an SnS-type monolayer of SnS, at -2% strain along the zigzag axis with the other axis held, relaxed from a polar start / r2SCAN+rVV10 (remark: not checked against measurements) / 2D stress in the armchair direction (tensile positive) -0.34 N/m / 2D membrane stress in the zigzag (ZZ) direction (+ tensile, − compressive) -0.86 N/m
two-dimensional SnTe monolayer with the SnS-type lattice, biaxial strain: +4%, starting geometry for relaxation: polar / r2SCAN+rVV10 (remark: not checked against measurements) / 2D stress in the armchair direction (tensile positive) 1.10 N/m / 2D membrane stress in the zigzag (ZZ) direction (+ tensile, − compressive) 1.89 N/m
two-dimensional GeSe monolayer with the SnS-type lattice, -2% strain in the AC direction, ZZ lattice constant fixed, relaxed from a polar geometry / DFT (r2SCAN) (remark: not checked against measurements) / 2D stress in the armchair direction (tensile positive) -0.32 N/m / 2D membrane stress in the zigzag (ZZ) direction (+ tensile, − compressive) -0.40 N/m
two-dimensional SnSe monolayer with the SnS-type lattice, +4% strain in the AC direction, ZZ lattice constant fixed, relaxed from a polar geometry / r2SCAN+rVV10 (remark: not checked against measurements) / 2D stress in the armchair direction (tensile positive) 0.61 N/m / 2D membrane stress in the zigzag (ZZ) direction (+ tensile, − compressive) 0.69 N/m